Within RPBE on r²SCAN geometries, dissolved Sb in TiSi2 (Fddd) (rich limits set by the pure elements or spontaneous vacancies, ignoring other compounds) (remark: not checked against measurements) is found to have an activation energy for interstitial diffusion at equilibrium under Ti-rich conditions, referenced to the most stable site of 4.89 eV and an activation energy for interstitial diffusion at equilibrium under Si-rich conditions, referenced to the most stable site of 4.12 eV.
a freestanding (101)-oriented tetragonal ZrO2 (P42/nmc) thin film with a thickness of 6 cation layers (indexed on a 3.6 × 3.6 × 5.2 Å cell, bare, doped with 1 Y for Zr and 1 interstitial H per 45 Å² cell, dopants in the second cation layer) was studied in one-shot HSE06 on r²SCAN+rVV10 orbitals and geometries (remark: not checked against measurements), where its ΔE_sol for host + bixbyite Y2O3 + H2O → doped host + monoclinic ZrO2 equals -0.128 eV per Y.